Relaxed structures from a DFT study of these cases:
- tetrakis(dimethylamido)hafnium adsorbed on bare RuO2(110)
- the reaction Hf(NMe2)4 → Hf(NMe2)3* + NMe2* (Hf(NMe2)4 = tetrakis(dimethylamido)hafnium) on bare RuO2(110)
- the reaction Hf(NMe2)4 → C8H23HfN4* + H* (by C-H scission; Hf(NMe2)4 = tetrakis(dimethylamido)hafnium) on bare RuO2(110)

They can include metastable forms and reference structures, such as a clean host or a free molecule. Learned potentials proposed many of the starting structures, and made any amorphous part.

A slab (C8H24HfN4O72Ru36, net moment 8 μB), relaxed in r2SCAN+rVV10 with the first 36 atoms held:
145
Lattice="11.253 0 0 -4.1649 10.4539 0 0 0 30" pbc="T T F"
O 0 0 6
O 8.683 1.742 6
O 6.114 3.484 6
O 3.544 5.227 6
O 0.975 6.969 6
O -1.594 8.711 6
O 2.367 0.725 7.229
Ru 4.341 0.871 7.229
Ru 9.968 0.871 7.229
O 6.316 1.017 7.229
O -0.202 2.468 7.229
Ru 1.772 2.613 7.229
Ru 7.398 2.613 7.229
O 3.746 2.759 7.229
O 8.481 4.21 7.229
Ru -0.797 4.356 7.229
Ru 4.829 4.356 7.229
O 1.177 4.501 7.229
O 5.911 5.952 7.229
Ru 2.26 6.098 7.229
Ru 7.886 6.098 7.229
O -1.392 6.244 7.229
O 3.342 7.694 7.229
Ru -0.31 7.84 7.229
Ru 5.316 7.84 7.229
O 7.29 7.986 7.229
O 0.773 9.436 7.229
Ru -2.879 9.582 7.229
Ru 2.747 9.582 7.229
O 4.721 9.728 7.229
O 0 0 8.457
O 8.683 1.742 8.457
O 6.114 3.484 8.457
O 3.544 5.227 8.457
O 0.975 6.969 8.457
O -1.594 8.711 8.457
O 4.331 0.877 9.109
O 1.773 2.615 9.115
O -0.785 4.353 9.111
O 7.89 6.095 9.104
O 5.316 7.841 9.101
O 2.746 9.585 9.102
Ru 5.62 0.002 10.322
Ru -2.071 5.222 10.331
Ru 6.603 6.97 10.323
Ru 4.03 8.711 10.329
Ru -0.001 0 10.42
O 1.97 0.149 10.391
O 6.71 1.594 10.378
Ru 8.685 1.741 10.414
Ru 3.039 1.757 10.361
O -0.593 1.887 10.383
O 4.141 3.339 10.386
Ru 0.504 3.473 10.36
Ru 6.119 3.482 10.409
O 8.095 3.629 10.376
O 1.572 5.08 10.385
Ru 3.548 5.227 10.4
O 5.525 5.371 10.374
O -1.001 6.826 10.378
Ru 0.971 6.972 10.398
O 2.948 7.117 10.375
O 7.684 8.567 10.386
Ru -1.596 8.714 10.42
O 0.376 8.86 10.369
O 5.113 10.306 10.379
O 4.334 0.861 11.567
O 1.759 2.606 11.638
O -0.78 4.354 11.587
O 7.886 6.098 11.553
O 5.32 7.843 11.566
O 2.741 9.586 11.562
O 11.246 0.002 12.349
O 8.691 1.741 12.34
O 6.138 3.466 12.341
O 3.559 5.225 12.308
O 0.945 6.996 12.314
O -1.591 8.724 12.362
Ru 4.327 0.87 13.42
Ru -0.827 4.351 13.448
Ru 7.866 6.099 13.405
Ru 5.312 7.846 13.423
Ru 2.725 9.589 13.42
O 3.753 2.748 13.523
Ru 2.266 6.142 13.503
O 3.347 7.717 13.531
O 6.289 0.994 13.634
Ru 1.782 2.633 13.636
O 8.47 4.224 13.56
Ru 4.844 4.326 13.569
O 5.9 5.961 13.605
O -1.43 6.229 13.576
O 7.271 7.965 13.612
O 0.769 9.44 13.634
O 4.689 9.714 13.608
O 2.368 0.749 13.672
Ru 9.96 0.873 13.66
O -0.19 2.484 13.658
Ru 7.407 2.598 13.679
O 1.149 4.534 13.681
Ru -0.331 7.828 13.653
Ru -2.891 9.584 13.663
O 8.675 1.733 14.818
O 6.147 3.47 14.768
O 3.488 5.135 14.81
O 0.967 6.914 14.833
O -1.615 8.688 14.781
O 7.04 10.414 14.777
H -1.146 3.738 15.497
N 1.98 2.863 15.734
H 3.43 1.312 15.88
H 4.108 2.962 15.894
H -2.016 5.261 15.904
H 4.699 8.32 15.94
H -0.038 2.289 16.114
Hf 1.889 5.328 16.091
H 4.886 6.537 16.08
H 2.71 9.307 16.108
C 3.268 2.356 16.219
C -1.308 4.504 16.281
H 1.153 1.063 16.498
C 0.958 2.139 16.513
N 2.982 7.275 16.535
C 4.413 7.417 16.513
N -0.082 5.089 16.72
H 1.268 8.475 16.72
C 2.349 8.536 16.818
H -0.915 7.036 16.94
H 9.412 3.935 17.061
H 4.759 4.752 17.229
H 3.26 2.319 17.313
C -0.349 6.279 17.506
H 4.826 7.583 17.52
H 0.979 2.49 17.552
H 0.588 6.75 17.842
H 2.621 8.916 17.814
N 2.795 4.895 17.974
C 4.221 4.781 18.176
H -0.905 6.048 18.428
H 4.458 3.857 18.722
H 4.619 5.613 18.779
H 1.016 4.731 19.069
C 2.092 4.75 19.227
H 2.383 3.81 19.72
H 2.337 5.561 19.931

A slab (C8H24HfN4O72Ru36, net moment 9.6 μB), relaxed in r2SCAN+rVV10 with the first 36 atoms held:
145
Lattice="11.253 0 0 -4.1649 10.4539 0 0 0 30" pbc="T T F"
O 0 0 6
O 8.683 1.742 6
O 6.114 3.484 6
O 3.544 5.227 6
O 0.975 6.969 6
O -1.594 8.711 6
O 2.367 0.725 7.229
Ru 4.341 0.871 7.229
Ru 9.968 0.871 7.229
O 6.316 1.017 7.229
O -0.202 2.468 7.229
Ru 1.772 2.613 7.229
Ru 7.398 2.613 7.229
O 3.746 2.759 7.229
O 8.481 4.21 7.229
Ru -0.797 4.356 7.229
Ru 4.829 4.356 7.229
O 1.177 4.501 7.229
O 5.911 5.952 7.229
Ru 2.26 6.098 7.229
Ru 7.886 6.098 7.229
O -1.392 6.244 7.229
O 3.342 7.694 7.229
Ru -0.31 7.84 7.229
Ru 5.316 7.84 7.229
O 7.29 7.986 7.229
O 0.773 9.436 7.229
Ru -2.879 9.582 7.229
Ru 2.747 9.582 7.229
O 4.721 9.728 7.229
O 0 0 8.457
O 8.683 1.742 8.457
O 6.114 3.484 8.457
O 3.544 5.227 8.457
O 0.975 6.969 8.457
O -1.594 8.711 8.457
O 4.351 0.883 9.099
O 1.779 2.627 9.1
O -0.802 4.377 9.11
O 7.89 6.118 9.12
O 5.335 7.85 9.12
O 2.768 9.586 9.108
Ru 5.638 0.004 10.319
Ru 3.063 1.752 10.323
Ru 0.487 3.496 10.321
Ru 0.006 0.014 10.397
O 1.982 0.158 10.356
O 6.715 1.607 10.394
Ru 8.69 1.758 10.412
O -0.592 1.902 10.355
O 4.146 3.347 10.385
Ru 6.121 3.498 10.41
O 8.091 3.647 10.37
O 1.578 5.09 10.394
Ru 3.555 5.238 10.409
Ru 9.157 5.253 10.361
O 5.527 5.384 10.363
O -0.992 6.835 10.403
Ru 0.987 6.98 10.411
Ru 6.607 6.977 10.377
O 2.964 7.123 10.367
O 7.69 8.574 10.401
Ru -1.585 8.723 10.394
Ru 4.061 8.708 10.358
O 0.391 8.865 10.355
O 5.122 10.319 10.402
O 4.344 0.87 11.556
O 1.77 2.614 11.559
O -0.802 4.347 11.562
O 7.868 6.094 11.648
O 5.32 7.822 11.639
O 2.74 9.576 11.559
O 0.032 0.069 12.309
O 8.707 1.818 12.349
O 6.142 3.546 12.334
O 3.592 5.273 12.333
O 1.036 7.015 12.346
O -1.545 8.767 12.305
Ru 4.38 0.906 13.41
Ru 1.791 2.66 13.413
Ru -0.78 4.385 13.416
Ru 2.769 9.609 13.414
O -1.353 6.261 13.471
Ru -2.81 9.679 13.501
O 4.725 9.771 13.465
O 2.417 0.794 13.625
Ru 9.965 0.905 13.585
O 6.328 1.023 13.568
O 3.755 2.771 13.553
O 1.179 4.512 13.569
Ru 7.936 6.127 13.618
Ru -0.277 7.851 13.583
Ru 5.321 7.894 13.609
O -0.167 2.497 13.66
Ru 7.401 2.65 13.666
O 8.514 4.258 13.689
Ru 4.848 4.384 13.651
Ru 2.292 6.112 13.662
O 3.372 7.739 13.673
O 7.322 8.037 13.675
O 0.788 9.48 13.654
O 5.95 6.009 13.767
O 8.655 1.77 14.757
O 6.058 3.428 14.788
O 3.513 5.156 14.786
O 1.011 6.954 14.753
O -1.705 8.607 14.812
O 7.04 10.32 14.84
H -1.288 5.068 15.72
N 5.353 8.22 15.733
H 3.525 9.317 15.693
N 8.224 6.302 15.774
H -0.942 6.797 15.906
Hf 7.717 8.644 15.873
H 4.973 10.329 15.882
H 6.452 5.168 16.085
H 5.068 6.145 16.082
C 4.544 9.369 16.144
C -1.646 6.02 16.174
H 7.926 4.313 16.435
C 7.436 5.29 16.504
H 3.686 7.134 16.46
C 4.78 7.096 16.495
H 0.493 1.353 16.604
H 2.211 1.811 16.606
N -2.33 10.226 16.83
H 3.906 0.056 16.859
C 1.46 1.138 17.056
H -0.785 8.862 17.209
H 4.364 9.329 17.222
H -1.593 5.835 17.252
C -1.034 9.912 17.364
H 5.104 7.156 17.542
H 7.35 5.563 17.562
N 7.429 8.523 18.015
H 6.186 10.226 17.989
H 1.435 1.382 18.129
H -0.972 10.145 18.438
H -2.41 7.044 18.482
C 6.645 9.531 18.693
C -3.044 7.78 18.97
H 5.842 9.073 19.29
H -3.988 10.121 19.386
H -2.399 8.443 19.569
H 7.558 7.248 19.681

A slab (C8H24HfN4O72Ru36, net moment 7.6 μB), relaxed in r2SCAN+rVV10 with the first 36 atoms held:
145
Lattice="11.253 0 0 -4.1649 10.4539 0 0 0 30" pbc="T T F"
O 0 0 6
O 8.683 1.742 6
O 6.114 3.484 6
O 3.544 5.227 6
O 0.975 6.969 6
O -1.594 8.711 6
O 2.367 0.725 7.229
Ru 4.341 0.871 7.229
Ru 9.968 0.871 7.229
O 6.316 1.017 7.229
O -0.202 2.468 7.229
Ru 1.772 2.613 7.229
Ru 7.398 2.613 7.229
O 3.746 2.759 7.229
O 8.481 4.21 7.229
Ru -0.797 4.356 7.229
Ru 4.829 4.356 7.229
O 1.177 4.501 7.229
O 5.911 5.952 7.229
Ru 2.26 6.098 7.229
Ru 7.886 6.098 7.229
O -1.392 6.244 7.229
O 3.342 7.694 7.229
Ru -0.31 7.84 7.229
Ru 5.316 7.84 7.229
O 7.29 7.986 7.229
O 0.773 9.436 7.229
Ru -2.879 9.582 7.229
Ru 2.747 9.582 7.229
O 4.721 9.728 7.229
O 0 0 8.457
O 8.683 1.742 8.457
O 6.114 3.484 8.457
O 3.544 5.227 8.457
O 0.975 6.969 8.457
O -1.594 8.711 8.457
O 4.349 0.884 9.099
O 1.767 2.634 9.108
O -0.796 4.376 9.12
O 7.903 6.109 9.12
O 5.338 7.843 9.11
O 2.757 9.593 9.1
Ru 5.633 0.008 10.322
Ru 3.056 1.753 10.319
Ru 4.043 8.714 10.321
Ru 0.005 0.015 10.411
O 1.977 0.159 10.355
O 6.715 1.605 10.385
Ru 8.69 1.756 10.409
O -0.594 1.904 10.368
O 4.147 3.348 10.394
Ru 0.473 3.51 10.358
Ru 6.124 3.496 10.41
O 8.096 3.642 10.364
O 1.577 5.092 10.402
Ru -2.078 5.235 10.377
Ru 3.556 5.238 10.412
O 5.533 5.38 10.37
O -0.994 6.831 10.401
Ru 0.985 6.979 10.397
Ru 6.631 6.965 10.362
O 2.961 7.122 10.356
O 7.692 8.576 10.402
Ru -1.588 8.724 10.395
O 0.388 8.869 10.357
O 5.119 10.318 10.394
O 4.34 0.872 11.556
O 1.768 2.603 11.559
O -0.816 4.352 11.639
O 7.889 6.079 11.648
O 5.31 7.832 11.562
O 2.748 9.581 11.559
O 0.019 0.071 12.346
O 8.708 1.802 12.333
O 6.16 3.532 12.334
O 3.605 5.276 12.349
O 1.026 7.022 12.309
O -1.563 8.777 12.305
Ru 4.359 0.918 13.41
Ru 1.788 2.642 13.414
Ru 5.335 7.866 13.416
Ru 2.781 9.616 13.413
O 1.214 4.519 13.465
Ru -0.247 7.939 13.502
O 7.291 8.027 13.473
O 6.323 1.028 13.553
O 3.747 2.77 13.568
Ru -0.751 4.378 13.609
Ru 2.291 6.106 13.585
Ru 7.893 6.154 13.619
O 0.816 9.507 13.624
Ru -2.883 9.615 13.583
O 4.729 9.733 13.569
O 2.401 0.754 13.654
Ru 9.969 0.905 13.662
O -0.173 2.51 13.672
Ru 7.416 2.64 13.65
Ru 4.861 4.37 13.666
O 5.944 5.999 13.691
O -1.358 6.29 13.676
O 3.355 7.736 13.66
O 8.518 4.264 13.766
O 11.225 0.026 14.752
O 8.629 1.686 14.785
O 6.081 3.409 14.788
O 3.58 5.208 14.757
O 0.868 6.873 14.842
O -1.651 8.57 14.811
H 1.233 3.232 15.695
N -0.46 4.527 15.732
H 6.163 7.647 15.733
N 7.952 6.484 15.776
H 1.64 4.953 15.878
Hf -0.941 6.879 15.872
H 7.644 8.606 15.905
H 8.969 3.499 16.086
C 0.907 4.201 16.143
H 7.545 4.419 16.08
C 7.183 7.666 16.179
H 6.211 5.476 16.434
H -0.854 2.578 16.46
C -1.292 3.581 16.497
C 7.3 5.378 16.502
H 2.048 7.994 16.551
H 1.791 9.755 16.601
N 0.072 8.597 16.83
H 3.677 0.156 16.886
C 1.479 8.788 17.032
H 0.938 4.022 17.222
H 7.001 7.65 17.259
H -1.785 9.471 17.253
C -0.719 9.658 17.388
H -1.352 3.904 17.543
H 7.584 5.392 17.561
H 1.117 6.088 17.953
N -0.935 6.567 18.011
H 1.733 8.834 18.102
H -2.849 7.268 18.512
H -0.51 9.798 18.459
C 0.307 6.23 18.669
C -1.914 6.977 18.983
H 0.206 5.305 19.256
H 0.618 7.022 19.369
H -1.556 7.829 19.584
H -2.131 6.162 19.692

A slab (C8H24HfN4O72Ru36, net moment 10 μB), relaxed in r2SCAN+rVV10 with the first 36 atoms held:
145
Lattice="11.253 0 0 -4.1649 10.4539 0 0 0 30" pbc="T T F"
O 0 0 6
O 8.683 1.742 6
O 6.114 3.484 6
O 3.544 5.227 6
O 0.975 6.969 6
O -1.594 8.711 6
O 2.367 0.725 7.229
Ru 4.341 0.871 7.229
Ru 9.968 0.871 7.229
O 6.316 1.017 7.229
O -0.202 2.468 7.229
Ru 1.772 2.613 7.229
Ru 7.398 2.613 7.229
O 3.746 2.759 7.229
O 8.481 4.21 7.229
Ru -0.797 4.356 7.229
Ru 4.829 4.356 7.229
O 1.177 4.501 7.229
O 5.911 5.952 7.229
Ru 2.26 6.098 7.229
Ru 7.886 6.098 7.229
O -1.392 6.244 7.229
O 3.342 7.694 7.229
Ru -0.31 7.84 7.229
Ru 5.316 7.84 7.229
O 7.29 7.986 7.229
O 0.773 9.436 7.229
Ru -2.879 9.582 7.229
Ru 2.747 9.582 7.229
O 4.721 9.728 7.229
O 0 0 8.457
O 8.683 1.742 8.457
O 6.114 3.484 8.457
O 3.544 5.227 8.457
O 0.975 6.969 8.457
O -1.594 8.711 8.457
O 4.343 0.87 9.103
O 1.774 2.616 9.103
O -0.796 4.357 9.103
O 7.888 6.1 9.103
O 5.317 7.844 9.102
O 2.749 9.584 9.105
Ru 5.627 0.001 10.331
Ru 3.063 1.738 10.324
Ru 0.484 3.487 10.327
Ru -2.076 5.226 10.331
Ru 6.6 6.971 10.321
Ru 4.028 8.716 10.331
Ru 0.001 0.001 10.42
O 1.974 0.147 10.375
O 6.709 1.598 10.378
Ru 8.683 1.745 10.416
O -0.595 1.889 10.38
O 4.141 3.34 10.383
Ru 6.115 3.487 10.417
O 8.089 3.633 10.376
O 1.572 5.081 10.384
Ru 3.546 5.228 10.424
O 5.518 5.374 10.379
O -0.997 6.824 10.386
Ru 0.978 6.97 10.415
O 2.952 7.115 10.38
O 7.683 8.568 10.38
Ru -1.595 8.713 10.414
O 0.381 8.859 10.38
O 5.115 10.311 10.387
O 4.335 0.877 11.565
O 1.775 2.61 11.552
O -0.796 4.349 11.573
O 7.882 6.099 11.555
O 5.315 7.841 11.563
O 2.753 9.578 11.57
O 8.685 1.756 12.341
O 6.117 3.495 12.343
O 1.004 6.966 12.335
O -1.612 8.733 12.332
O 0.001 0.009 12.362
O 3.563 5.23 12.368
Ru 1.784 2.61 13.404
Ru -0.79 4.36 13.444
Ru 7.895 6.111 13.408
Ru 5.319 7.843 13.416
Ru 4.351 0.872 13.457
O -1.391 6.25 13.493
O 0.776 9.441 13.547
Ru 2.749 9.584 13.451
O 2.376 0.737 13.615
O 6.311 1.012 13.551
O -0.174 2.483 13.608
O 3.741 2.743 13.625
O 8.482 4.248 13.593
O 1.19 4.487 13.566
O 5.939 5.976 13.642
Ru 2.273 6.095 13.637
O 3.356 7.702 13.613
Ru -0.304 7.842 13.557
O 7.287 7.982 13.606
Ru -2.89 9.597 13.635
O 4.714 9.712 13.61
Ru 9.959 0.885 13.667
Ru 7.395 2.619 13.659
Ru 4.845 4.351 13.683
O 11.226 0.016 14.768
O 8.671 1.765 14.798
O 6.129 3.47 14.812
O 3.569 5.21 14.782
O 0.938 6.973 14.893
O -1.605 8.662 14.881
H 4.473 0.723 15.373
H -1.371 3.976 15.407
H 2.734 9.936 15.362
H 0.234 4.856 15.664
C -0.751 4.638 16.078
H 2.755 8.398 16.305
C 2.381 9.42 16.323
N -1.447 5.836 16.419
Hf -0.431 7.816 16.378
C 4.636 0.335 16.464
H 7.927 4.881 16.5
N 0.979 9.484 16.504
H 2.294 6.181 16.732
H -3.372 8.737 16.65
H 3.632 0.409 16.883
H 5.303 1.109 16.864
H -0.605 3.952 16.931
H 2.954 10.02 17.047
C 8.571 5.537 17.109
H 8.027 6.451 17.342
C -3 9.109 17.605
H -3.124 10.204 17.59
H 1.722 4.833 17.731
C 1.86 5.925 17.696
N -1.618 8.731 17.818
N 0.618 6.619 17.928
H 8.753 4.994 18.051
H 7.601 8.724 18.406
H 2.584 6.169 18.489
C -1.134 9.259 19.072
H -1.252 10.355 19.117
H -0.131 5.086 19.155
C -0.002 6.18 19.15
H -0.075 9.034 19.207
H -0.974 6.65 19.28
H -1.686 8.853 19.935
H 0.631 6.422 20.016

A slab (C8H24HfN4O72Ru36, net moment 9.6 μB), relaxed in r2SCAN+rVV10 with the first 36 atoms held:
145
Lattice="11.253 0 0 -4.1649 10.4539 0 0 0 30" pbc="T T F"
O 0 0 6
O 8.683 1.742 6
O 6.114 3.484 6
O 3.544 5.227 6
O 0.975 6.969 6
O -1.594 8.711 6
O 2.367 0.725 7.229
Ru 4.341 0.871 7.229
Ru 9.968 0.871 7.229
O 6.316 1.017 7.229
O -0.202 2.468 7.229
Ru 1.772 2.613 7.229
Ru 7.398 2.613 7.229
O 3.746 2.759 7.229
O 8.481 4.21 7.229
Ru -0.797 4.356 7.229
Ru 4.829 4.356 7.229
O 1.177 4.501 7.229
O 5.911 5.952 7.229
Ru 2.26 6.098 7.229
Ru 7.886 6.098 7.229
O -1.392 6.244 7.229
O 3.342 7.694 7.229
Ru -0.31 7.84 7.229
Ru 5.316 7.84 7.229
O 7.29 7.986 7.229
O 0.773 9.436 7.229
Ru -2.879 9.582 7.229
Ru 2.747 9.582 7.229
O 4.721 9.728 7.229
O 0 0 8.457
O 8.683 1.742 8.457
O 6.114 3.484 8.457
O 3.544 5.227 8.457
O 0.975 6.969 8.457
O -1.594 8.711 8.457
O 4.351 0.882 9.099
O 1.779 2.627 9.1
O -0.803 4.377 9.11
O 7.89 6.118 9.12
O 5.334 7.85 9.12
O 2.768 9.586 9.108
Ru 5.637 0.003 10.319
Ru 3.063 1.751 10.323
Ru 0.486 3.496 10.321
Ru 0.006 0.013 10.397
O 1.982 0.158 10.357
O 6.715 1.607 10.394
Ru 8.689 1.758 10.412
O -0.593 1.902 10.356
O 4.146 3.347 10.385
Ru 6.121 3.498 10.41
O 8.09 3.646 10.37
O 1.578 5.09 10.394
Ru 3.555 5.238 10.409
Ru 9.156 5.253 10.361
O 5.527 5.384 10.363
O -0.993 6.835 10.403
Ru 0.987 6.98 10.411
Ru 6.607 6.977 10.377
O 2.963 7.122 10.368
O 7.689 8.574 10.4
Ru -1.585 8.723 10.395
Ru 4.061 8.707 10.358
O 0.391 8.865 10.355
O 5.122 10.319 10.402
O 4.343 0.869 11.557
O 1.77 2.614 11.559
O -0.802 4.346 11.561
O 7.867 6.094 11.647
O 5.32 7.821 11.639
O 2.739 9.576 11.559
O 0.031 0.068 12.308
O 8.707 1.817 12.349
O 6.141 3.546 12.334
O 3.592 5.272 12.333
O 1.035 7.014 12.346
O -1.545 8.767 12.306
Ru 4.38 0.905 13.41
Ru 1.791 2.659 13.413
Ru -0.78 4.384 13.416
Ru 2.768 9.608 13.414
O -1.354 6.261 13.471
Ru -2.812 9.679 13.501
O 4.725 9.77 13.463
O 2.416 0.793 13.628
Ru 9.965 0.905 13.585
O 6.327 1.022 13.568
O 3.755 2.771 13.553
O 1.179 4.511 13.57
Ru 7.935 6.126 13.618
Ru -0.278 7.85 13.583
Ru 5.32 7.893 13.608
O -0.168 2.496 13.66
Ru 7.4 2.649 13.666
O 8.513 4.257 13.69
Ru 4.847 4.383 13.651
Ru 2.291 6.112 13.662
O 3.371 7.738 13.671
O 7.321 8.037 13.675
O 0.787 9.48 13.654
O 5.949 6.008 13.767
O 8.654 1.769 14.757
O 6.057 3.427 14.788
O 3.513 5.156 14.786
O 1.011 6.954 14.753
O -1.706 8.608 14.814
O 7.037 10.319 14.839
H -1.287 5.067 15.716
N 5.348 8.22 15.735
H 3.517 9.312 15.68
N 8.224 6.3 15.773
H -0.943 6.796 15.907
Hf 7.716 8.641 15.871
H 4.962 10.328 15.88
H 6.453 5.162 16.083
H 5.074 6.145 16.091
C 4.534 9.368 16.139
C -1.647 6.018 16.173
H 7.927 4.313 16.442
C 7.435 5.289 16.505
H 3.683 7.127 16.454
C 4.777 7.096 16.498
H 2.148 1.817 16.592
H 0.441 1.328 16.651
H 3.885 0.099 16.836
N -2.343 10.228 16.833
C 1.427 1.132 17.071
H -0.766 8.891 17.179
H 4.343 9.328 17.215
H -1.595 5.828 17.25
C -1.034 9.934 17.347
H 5.092 7.161 17.546
H 7.345 5.566 17.562
N 7.437 8.51 18.014
H 6.165 10.19 17.986
H 1.434 1.378 18.144
H -0.961 10.161 18.422
H -2.369 7.064 18.481
C 6.628 9.499 18.69
C -3.024 7.782 18.969
H 5.826 9.022 19.273
H 7.228 10.095 19.394
H -2.398 8.457 19.575
H 7.587 7.231 19.673

A slab (C8H24HfN4O72Ru36, net moment 8.8 μB), relaxed in r2SCAN+rVV10 with the first 36 atoms held:
145
Lattice="11.253 0 0 -4.1649 10.4539 0 0 0 30" pbc="T T F"
O 0 0 6
O 8.683 1.742 6
O 6.114 3.484 6
O 3.544 5.227 6
O 0.975 6.969 6
O -1.594 8.711 6
O 2.367 0.725 7.229
Ru 4.341 0.871 7.229
Ru 9.968 0.871 7.229
O 6.316 1.017 7.229
O -0.202 2.468 7.229
Ru 1.772 2.613 7.229
Ru 7.398 2.613 7.229
O 3.746 2.759 7.229
O 8.481 4.21 7.229
Ru -0.797 4.356 7.229
Ru 4.829 4.356 7.229
O 1.177 4.501 7.229
O 5.911 5.952 7.229
Ru 2.26 6.098 7.229
Ru 7.886 6.098 7.229
O -1.392 6.244 7.229
O 3.342 7.694 7.229
Ru -0.31 7.84 7.229
Ru 5.316 7.84 7.229
O 7.29 7.986 7.229
O 0.773 9.436 7.229
Ru -2.879 9.582 7.229
Ru 2.747 9.582 7.229
O 4.721 9.728 7.229
O 0 0 8.457
O 8.683 1.742 8.457
O 6.114 3.484 8.457
O 3.544 5.227 8.457
O 0.975 6.969 8.457
O -1.594 8.711 8.457
O 4.345 0.881 9.097
O 1.763 2.63 9.108
O -0.798 4.374 9.12
O 7.9 6.105 9.12
O 5.337 7.836 9.11
O 2.756 9.586 9.098
Ru 5.629 0.004 10.317
Ru 3.056 1.753 10.316
Ru 4.045 8.711 10.318
Ru 0.006 0.009 10.402
O 1.978 0.155 10.364
O 6.711 1.602 10.374
Ru 8.687 1.751 10.402
O -0.596 1.899 10.371
O 4.144 3.348 10.39
Ru 0.471 3.507 10.354
Ru 6.121 3.492 10.405
O 8.093 3.638 10.364
O 1.574 5.09 10.399
Ru -2.082 5.232 10.377
Ru 3.55 5.238 10.413
O 5.529 5.378 10.377
O -0.999 6.829 10.402
Ru 0.978 6.976 10.4
Ru 6.63 6.962 10.363
O 2.955 7.121 10.368
O 7.692 8.572 10.402
Ru -1.59 8.721 10.409
O 0.383 8.864 10.366
O 5.12 10.315 10.383
O 4.339 0.876 11.544
O 2.754 9.584 11.54
O 1.77 2.605 11.551
O -0.816 4.355 11.636
O 5.318 7.832 11.567
O 7.893 6.082 11.65
O 0.002 0.053 12.34
O 8.693 1.788 12.324
O 6.155 3.518 12.33
O 1 6.998 12.326
O -1.567 8.758 12.334
O 3.595 5.269 12.358
Ru 4.359 0.899 13.401
Ru 1.79 2.641 13.406
Ru 5.34 7.854 13.421
Ru 2.786 9.598 13.39
O 1.218 4.515 13.473
Ru -0.236 7.91 13.502
O 7.301 8.023 13.522
O 0.823 9.477 13.498
O 2.389 0.756 13.629
O 6.316 1.007 13.55
O -0.17 2.491 13.641
Ru 7.405 2.625 13.639
O 3.748 2.757 13.567
Ru -0.747 4.348 13.59
Ru 2.298 6.096 13.596
Ru 7.898 6.128 13.612
Ru -2.923 9.655 13.584
O 4.728 9.718 13.576
Ru 9.951 0.898 13.658
O 8.521 4.241 13.741
Ru 4.861 4.359 13.666
O 5.95 5.985 13.684
O -1.352 6.28 13.703
O 3.354 7.723 13.655
O 11.183 0.043 14.786
O 8.613 1.667 14.782
O 6.084 3.402 14.79
O 3.594 5.2 14.765
O 0.847 6.882 14.947
O -1.557 8.709 14.934
H 1.312 3.173 15.72
N -0.429 4.393 15.747
H 1.66 4.912 15.837
N 8.009 6.369 15.784
H 7.387 8.414 15.769
H 0.945 9.026 15.843
H 4.349 0.204 15.901
Hf -0.895 6.584 15.922
H 6.086 7.233 15.939
H 9.09 3.209 16.133
C 0.964 4.143 16.143
H 7.805 4.279 16.086
C 7.132 7.465 16.214
H 2.037 0.41 16.342
N -1.114 9.015 16.308
C 0.206 9.646 16.34
H -0.654 2.416 16.451
C -1.174 3.378 16.519
H 6.4 5.203 16.523
C 7.494 5.205 16.535
C -2.068 9.94 16.926
H -3.056 9.509 17
H 1.014 4.019 17.229
H 7.133 7.554 17.309
H 0.471 9.737 17.395
H -1.22 3.679 17.574
H 7.824 5.24 17.584
H 1.781 6.273 17.716
N -0.288 6.579 17.878
H -1.692 10.156 17.925
H -2.254 7.152 18.377
C 1.023 6.466 18.476
C -1.276 7 18.847
H 1.299 7.398 18.995
H 1.073 5.66 19.225
H -0.996 7.952 19.33
H -1.418 6.258 19.647
